DFT results

Formula & Space group & System & Method & Remark & Result \\
\hline
freestanding ZrO₂ membrane with (001) faces and 8 cation layers, derived from the monoclinic P21/c polymorph & - & each face losing 2 O per 27 Å² and gaining 2 F for every O lost & HSE06 on r2SCAN+rVV10 geometries & this method missed its lab check; the k-mesh can miss a band edge & ionisation energy (from the bulk band edge, mean of both faces) 10.18 eV \\
gaseous ZrCl2I⁻ & - & triplet, anion of: dichloroiodozirconium & ωB97X-D3(BJ) & a ground state's spin is unsure & Hirshfeld charge on the Zr atom 0.10 e; Hirshfeld charge on each Cl atom -0.35 e; Hirshfeld charge on the I atom -0.40 e; Hirshfeld spin population on the Zr atom 1.80; Hirshfeld spin population on each Cl atom 0.04; Hirshfeld spin population on the I atom 0.11 \\
amorphous In-Zn oxide (In:Zn = 1:3) & - & O atom (bonded to 4 Zn; 3.74 Å from the defect) at interstitial H (charge -1; as a hydroxyl; nearest metals In at 2.4 Å, Zn at 2.5 Å, Zn at 2.6 Å, Zn at 2.8 Å and Zn at 2.9 Å) & DFT (r2SCAN) & such values missed their lab check; a learned potential made the glass; it may ionize in a larger cell; metals trap two of the electrons, and in HSE06 such forms are almost never as stable as charge +1; includes a lasting rearrangement of the glass & quadrupole coupling C_Q of ¹⁷O -2.30 MHz; field-gradient asymmetry η 0.76 \\
an N dangling bond (backed by three Ga) near the interface of SiO2 on GaN(1-100) & - & 0.9 Å into the GaN from interface 2 & TASK & one site in one model; the same calculation in HSE06 failed its lab check on Si and SiC & transition level above valence band of GaN (0/-1) 0.90 eV \\
an isolated pair of neutral Co and Hg atoms & - & lowest electronic state found, spin-unrestricted & scalar-relativistic Hartree-Fock & unlike r2SCAN's & net number of unpaired spins (1.6 Å apart) 5; net number of unpaired spins (1.8 Å apart) 5 \\
melt-quenched amorphous InGaZnO₄ (quench rate 270 K/ps) & - & O atom (bonded to 1 In and 3 Zn; 2.86 Å from the defect) at interstitial H (charge -1; as a hydroxyl; nearest metals Ga at 2.3 Å, Ga at 2.3 Å, Zn at 2.4 Å, Zn at 2.5 Å and In at 3.2 Å) & LAK on r2SCAN geometries & such values missed their lab check; a learned potential made the glass; metals trap two of the electrons, and in HSE06 such forms are almost never as stable as charge +1; includes a lasting rearrangement of the glass & quadrupole coupling C_Q of ¹⁷O 2.53 MHz \\
4H-SiC & P6₃mc & C vacancy paired with Ga at the Si position, Si_h–C_k site pair, total magnetization 0 μ_B (q = +1) and 1 μ_B (q = 0) & HISS & this method missed its lab check & transition level above valence band (+1/0) 2.43 eV; transition level below conduction band (+1/0) 1.25 eV \\
Y-substituted polar orthorhombic HfO₂ with Y on 12.5% of cation sites and 3.12% of the O sites vacant to compensate it & - & (111) thin film under 0% biaxial strain, one quasirandom Hf₂₈Y₄O₆₂ supercell & DFT (LDA) & not checked against measurements & mean static permittivity (at fixed strain) 22.8; static permittivity normal to the film (at fixed strain) 22.5; mean optical permittivity 4.99; static permittivity along the long axis a (at fixed strain) 19.7; static permittivity along b (at fixed strain) 23.2; static permittivity along the polar axis c (at fixed strain) 25.4 \\
Sc-substituted wurtzite GaN (37.5% cation-site substitution) & - & fully relaxed, single Ga₃₀Sc₁₈N₄₈ SQS & r2SCAN+rVV10 & - & lattice constant a 3.315 Å; lattice constant c 5.191 Å \\
OSG network (SiCOH) of composition Si₂₇C₁₈O₄₅H₅₄ with 1.5 silicon atoms per CH3 group & - & reaction Si-CH3 + H2S → Si-SH + CH4 of one molecule with one Si-CH3 bond, saddle-point configuration for a single 1.84 Å bond chosen for a low saddle-point energy, nearest neighbours 3 O and 1 C for the attacked Si, 3 H and 1 Si for the leaving C, angles to the bond at the latter 109°, 112° and 112° & r2SCAN+rVV10 & the glass is a bond-switching model & Bader charge of the attacked Si 3.15 e; Bader charge of the leaving C -0.54 e; Bader charge of the molecule's S -0.48 e; Bader charge of the transferred H 0.10 e \\
GaN & P63mc & Ge on Ga's site at the extrinsic stacking fault on (0001), charge +1 & DFT (r2SCAN) & not checked against measurements & segregation energy (on the site nearest the fault plane, negative if bound, from the side of the polar fault on which the guest's energy is lower) 0.099 eV; segregation energy (on the lowest site near the fault, negative if bound, from the side of the polar fault on which the guest's energy is lower) 0.014 eV \\
ruthenium impurity at the CSL Σ5 (310)[001] symmetric tilt boundary in fcc copper & - & 1 solute atom per 0.81 nm² & DFT (PBEsol) & only its sign in r2SCAN was checked against measurements & Rice-Wang change in the work of separation per solute atom (negative if embrittling) (solute at its most stable site on either fracture surface) 0.18 eV \\
C on S's site in free-standing monolayer 1T-HfS2 & - & - & r2SCAN+rVV10 & the same atoms are lower as another defect; one charge is never the lowest in HSE06 (negative U); such values missed their lab check & transition level above valence band (0/-1) 0.85 eV; transition level below conduction band (0/-1) 0.78 eV; transition level relative to the vacuum level (0/-1) -5.86 eV \\
a free-standing (011) film of 8 cation layers cut from polar orthorhombic (Pca21) HfO2 & - & polar axis c, with 1 H2O taken up on each face and 1 × (H⁺ taken off on the positive face and H⁺ added on the negative face) per 37 Å² cell & PBEsol on r2SCAN+rVV10 geometries & not checked against measurements; rough, as the bare film leaves this phase & energy change from the bare film (per cell, taking up H2O, negative if favorable) -2.603 eV \\
Si₃Ge in the P-4m2 structure with phosphorus substituting for 12.5% of the germanium (1.5×10²¹ dopant atoms per cm³) & - & ordered alloy phase, periodic dopants in the neutral charge state, lattice vectors of the r2SCAN-relaxed undoped host & DFT (r2SCAN) & not checked against measurements; rough, as the carriers share unlike valleys & mean linear lattice strain if the cell were freed -0.384 %; lattice strain along c if the cell were freed -0.300 %; lattice strain perpendicular to c if the cell were freed -0.426 %; linear lattice strain per dopant density -2.55 Å³; calculated change in the band gap from the dopants' lattice strain alone -0.032 eV \\
hydrogenated amorphous silicon nitride (SiN:H) with 20% H (modelled as Si44N62H26) & - & reaction Si-H + HF → Si-F + H2 of one molecule with one Si-H bond, at one 1.47 Å bond picked as typical, with the attacked Si bonded to H at 1.47, N at 1.74, N at 1.75 and N at 1.77 Å, and the leaving H to 1 Si & r2SCAN on r2SCAN+rVV10 geometries & barely checked against measurements; the glass is a bond-switching model; probably about 0.2 eV too low, to judge by coupled cluster on molecules & transition-state energy (relative to the free gas and the empty glass) 1.35 eV; activation barrier (from the molecule's lowest state beside the bond) 1.97 eV \\
an isolated pair of neutral H and Si atoms & - & lowest electronic state found, relative to the separate atoms & scalar-relativistic MP2 & not checked against measurements & interaction energy (0.05 Å apart) 2939.0 eV; interaction energy (0.07 Å apart) 1894.4 eV; interaction energy (0.1 Å apart) 1145.0 eV; interaction energy (0.125 Å apart) 811.6 eV; interaction energy (0.15 Å apart) 599.9 eV; interaction energy (0.2 Å apart) 357.9 eV \\
hexagonal La₂O₃ & P-3m1 & O vacancy, lowest-energy structure taken separately for each charge & hybrid DFT (HSE06) & not checked against measurements & relaxation volume (charge 0) 7.3 Å³; slope of the formation energy with tensile biaxial strain in the (001) plane (charge 0) -56 meV/%; slope of the formation energy with tensile strain under uniaxial stress along [100] (charge 0) -10 meV/% \\
acetylacetone (enol) adsorbed on amorphous SiO2 with 4.1 F per nm² & - & adsorbed without dissociation, 0.69/nm² & r2SCAN+rVV10 & one small patch, and a learned potential made the glass; the surface is metastable, as it has a lower form & shortest nonbonded distance from adsorbate O to surface F 2.90 Å \\
amorphous In-Ga-Zn oxide (In:Ga:Zn = 2:2:1) & - & hydroxyl's H at interstitial H (charge +1) & HSE06 on r2SCAN geometries & such values missed their lab check, which had only other elements; a learned potential made the glass; some sites include a lasting rearrangement of the glass & size of the quadrupole coupling C_Q of ²H (mean over the 3 sites where its O is bonded to 2 In and 1 Ga) 0.258 MHz; size of the quadrupole coupling C_Q of ²H (mean over the 4 sites where its O is bonded to 2 In and 1 Zn) 0.242 MHz; size of the quadrupole coupling C_Q of ²H (mean over the 3 sites where its O is bonded to 3 In) 0.219 MHz; size of the quadrupole coupling C_Q of ²H (mean over the 5 sites where its O is bonded to 1 In and 1 Ga) 0.179 MHz; size of the quadrupole coupling C_Q of ²H (mean over the 4 sites where its O is bonded to 1 In, 1 Ga and 1 Zn) 0.266 MHz; size of the quadrupole coupling C_Q of ²H (mean over the 3 sites where its O is bonded to 1 In and 1 Zn) 0.250 MHz \\
amorphous indium-zinc oxide (1:1 In:Zn) & - & O atom (bonded to 4 Zn at 1.89 to 1.98 Å), quenched structure 1, no defects & HSE06 on r2SCAN geometries & such values missed their lab check; a learned potential made the glass & quadrupole coupling C_Q of ¹⁷O 2.14 MHz \\
a free-standing (101) film of 6 cation layers cut from rutile (P42/mnm) TiO2 & - & 2×1 cell, with 3 H2O taken up on each face per 50 Å² cell & one-shot HSE06 on r2SCAN+rVV10 orbitals and geometries & not checked against measurements; sensitive to the arrangement of H; one-shot gaps come out too wide in this compound; the k-mesh can miss a band edge & electron affinity (face with the higher vacuum level) 3.00 eV; electron affinity (face with the lower vacuum level) 2.92 eV; calculated band gap (counting any surface states) 4.03 eV \\
bare C54-TiSi₂(001) slab & - & reaction Mo(MeCp)(CO)2(NO) → O* + C8H7MoNO2* (Mo(MeCp)(CO)2(NO) = dicarbonyl(methylcyclopentadienyl)(nitrosyl)molybdenum), supercell area 1.57 nm², p_gas = 10 Pa & transition-state theory on rev-vdW-DF2//r2SCAN+rVV10 & this method missed its lab check on sticking probabilities; other bonds change too; the slab has a lower form & log10 of the reverse rate constant in s⁻¹ (250 °C) -12.7; log10 of the reaction probability per collision (250 °C) 0.0 \\
cubic BAs & F-43m & Ge on As's site, charge -1, no free-carrier scattering, 1e20 defects/cm³ & HSE06 (partly with r2SCAN force constants) + T-matrix and Boltzmann transport & the same calculation in r2SCAN missed its lab check on dopants that give free carriers; the change in the bonds probably reaches beyond the atoms calculated & lattice thermal conductivity at 300 K (free paths limited by boundaries to 20 nm) 24.8 W/(m K); lattice thermal conductivity at 300 K (free paths limited by boundaries to 100 nm) 106 W/(m K); lattice thermal conductivity at 300 K (free paths limited by boundaries to 1000 nm) 474 W/(m K) \\